DFT results

Al8SbAs7 (F-43m), H on As's site, an ordered alloy, on the 24g site with 4 Al neighbours at a mean 2.47 Å
functional: HSE
distance from the H atom to its nearest neighbour, Al (charge +2): 1.84 Å
displacement of the H atom from the lattice site (charge +2): 1.12 Å
distance from the H atom to its nearest neighbour, Al (charge 0): 1.89 Å
displacement of the H atom from the lattice site (charge 0): 1.33 Å
distance from the H atom to its nearest neighbour, Al (charge -1): 1.63 Å
displacement of the H atom from the lattice site (charge -1): 1.21 Å

ordered Ga$_{0.5}$Al$_{0.5}$Sb (P$\bar{4}$m2), Sb-site H (H$_{Sb}$), ordered alloy
functional: HSE
distance from the H atom to its nearest neighbour, Al (charge +2): 1.91 Å
displacement of the H atom from the lattice site (charge +2): 1.11 Å
distance from the H atom to its nearest neighbour, Al (charge 0): 1.70 Å
displacement of the H atom from the lattice site (charge 0): 1.31 Å
distance from the H atom to its nearest neighbour, Al (charge -2): 1.67 Å
displacement of the H atom from the lattice site (charge -2): 1.23 Å